Computed values

At the DFT (PBEsol) level, Zr4CO3 (space group P2/m) (remark: without LO-TO splitting) shows a highest phonon wavenumber at q = 0 (without LO–TO splitting) of 647 cm^-1.
At the SevenNet-l3i5+D3(BJ) (machine-learned potential) level, InGaS2 (indium gallium sulfide) (space group #160) (-1% isotropic strain within the (0001) plane) shows an energy relative to the unstrained structure of 1.683 meV per atom and a mean in-plane stress σ_∥ (positive = tensile) of -1.151 GPa.
At the PET-OMat-S (machine-learned potential) level, the Sr-Ni-Cu compound SrNi2Cu3 (space group #191) shows a formation enthalpy of -0.05 eV atom⁻¹.
According to DFT (PBEsol), Cr2Te3Se (space group #4) has a bulk modulus B_0 of 72 GPa.
According to r2SCAN+D3(BJ), TiClI3 (space group #186) (remark: without LO-TO splitting) has a highest phonon wavenumber at q = 0 (without LO–TO splitting) of 463 cm^-1.
According to DFT (PBEsol), ScAlN2 (scandium aluminum nitride) (space group #12) ([100] axis strained uniaxially by +1%) has a cell volume per atom of 9.9 Å³/atom.
According to DFT-LDA, CdZnSi2SbP3 (space group P1) (at 8 GPa) has a computed direct band gap of 0.737 eV.
At the DFT-LDA level, the Sc-Au-Ag compound ScAuAg (space group #107) ([110] axis strained uniaxially by +1%) shows a DOS within ~0.2 eV of E_F of 0.365 states/eV per atom, an average v_F of 5.464 10⁵ m/s, an energy relative to the unstrained structure of 1.062 meV per atom and a longitudinal stress in uniaxial tension (+) or compression (−) of 2.055 GPa.
At the PET-OMat-S (machine-learned potential) level, Mg2SeTe (space group #123) (remark: without LO-TO splitting) shows a highest phonon wavenumber at q = 0 (without LO–TO splitting) of 235 cm^-1.
At the HSE06 hybrid DFT level, high-pressure clinoenstatite (magnesium metasilicate) (-2.25% (001) biaxial strain, out-of-plane dimension fixed) shows a computed direct band gap of 7.004 eV, an energy relative to the unstrained structure of 9.381 meV per atom and a mean in-plane stress σ_∥ (positive = tensile) of -6.991 GPa. Experimentally, unstrained MgSiO3 (enstatite, Pbca) has a band gap of 8.8 eV (300 K, normal-incidence specular reflectance).
At the HSE06 hybrid DFT level, Ti3SnO8 (titanium tin oxide) (space group #215) (in the Zr3SnO8 lattice) shows a lowest q = 0 optical phonon frequency ν_opt (minus sign if imaginary) of -233.6 cm^-1.
According to PET-OMat-S (machine-learned potential), the Nb-Ni compound NbNi5 (space group #216) (at 2 gigapascals) has a cell volume per atom of 11.8 Å³/atom.
At the HSE06 hybrid DFT level, the Cr-Ni compound CrNi4 (space group #87) shows a computed E_g of 0.00 eV.
According to r2SCAN meta-GGA, InGa2AlP4 (indium gallium aluminum phosphide) (space group #6) has a cell volume per atom of 21.6 Å³/atom.
According to HSE06 hybrid DFT, Cs4Na4PoTe3 (space group #107) has a computed E_g of 2.59 eV.
According to SCAN, Pb3CdSnS5 (space group R3m) (remark: doubtful) has an average electron effective mass of 0.19 m₀.
According to DFT (PBEsol), NaHI2 (space group #140) has a cell volume per atom of 28.6 Å³/atom.
At the r2SCAN meta-GGA level, SrAg2S2 (space group I4/mmm) shows an average electron effective mass of 0.19 m₀.
At the r2SCAN meta-GGA level, RbGeAs (space group #156) shows a reciprocal of the direction-averaged inverse hole effective mass of 0.252 m₀.
At the PET-OMAD-S (machine-learned potential) level, ScAgS2 (scandium silver sulfide) (space group #5) shows a shear modulus (VRH average) of 24.03 GPa, an isotropic Young's modulus in the Voigt–Reuss–Hill (VRH) scheme of 65.13 GPa, a ν_VRH of 0.355, a polycrystalline longitudinal elastic wave velocity v_l of 4.744 km s⁻¹, a transverse acoustic velocity v_T in polycrystalline form of 2.247 km s⁻¹ and a θ_D from elastic constants of 282.5 K.
At the DFT (PBEsol) level, magnesium fluorotitanate (space group #225) (remark: without LO-TO splitting) shows a highest phonon wavenumber at q = 0 (without LO–TO splitting) of 665 cm^-1.
At the SevenNet-l3i5 (machine-learned potential) level, Mg2RuGa3 (space group R-3m) (-3% biaxial strain in the (0001) plane, other dimensions held) (remark: without LO-TO splitting) shows a highest phonon wavenumber at q = 0 (without LO–TO splitting) of 341 cm^-1.
According to PBEsol+SOC, Mn3SnN antiperovskite has a magnetic moment per atom of 1.82 μB per atom. Experimentally, Mn3SnN (Pm-3m) has a saturation moment per atom of 0.396 μB (perovskite, ferromagnetic, per Mn atom).
According to GFN1-xTB (tight binding), SnGe5SiC (space group #6) has a cell volume per atom of 21.4 Å³/atom.
According to MACE-MPA-0 (machine-learned potential), the Pd-Ni-Sn compound Pd2NiSn (space group #123) has a formation enthalpy of -0.36 eV atom⁻¹.
At the PET-OMat-S (machine-learned potential) level, Ba2Cu2CoO2Se2 (space group #139) shows a lowest q = 0 optical phonon frequency ν_opt (minus sign if imaginary) of 25.07 cm^-1.
At the DFT (PBEsol) level, the Mn-Ni-Pt compound Mn2NiPt9 (space group #164) (+0.8% isotropic strain within the (0001) plane) shows a DOS within ~0.4 eV of E_F of 1.103 states/eV per atom, a spin polarization around the Fermi energy of 1.01 %, a maximum local spin moment of 3.744 Bohr magnetons, an energy relative to the unstrained structure of 2.584 meV per atom and a mean in-plane stress σ_∥ (positive = tensile) of 3.509 GPa.
At the r2SCAN meta-GGA level, titanium(III) nitride (space group #194) (P63/mmc starting geometry) shows a ρ(300 K) of 18.7 μΩ-cm. Measurements on TiN (face-centred cubic, Fm-3m) find a resistivity of 21.7 μΩ cm.
According to r2SCAN meta-GGA, Ti4CN3 (space group #47) (in the Hf4CN3 lattice) has an average nearest-neighbour interatomic distance of 2.253 angstrom and an average Ti-site bond length (6 nearest neighbors) of 2.272 angstrom.
At the MACE-MPA-0 (machine-learned potential) level, PbSc2RuO6 (lead scandium ruthenium oxide) (space group #146) shows a C44 of 45.08 GPa, a ν_VRH of 0.350, a polycrystalline longitudinal elastic wave velocity v_l of 5.327 km s⁻¹, a transverse acoustic velocity v_T in polycrystalline form of 2.558 km s⁻¹ and a θ_D from elastic constants of 364.7 K.
According to MACE-MPA-0 (machine-learned potential), the Y-Hf-Ir-Zn compound YHfIrZn (space group #216) has a cell volume per atom of 19.4 Å³/atom.
According to r2SCAN meta-GGA, Ga5P4Sb (space group #82) (remark: without LO-TO splitting) has a highest phonon wavenumber at q = 0 (without LO–TO splitting) of 380 cm^-1.